Computed values

r²SCAN predicts that a (100)-oriented YRhNiB₂C surface (I4̄m2) (7.2 Å film) has a mean distance to the closest neighbouring atom of 1.850 Å, a z_max − z_min of the slab's atomic positions of 5.503 Å and a minimum distance between any two atoms of 1.450 Å.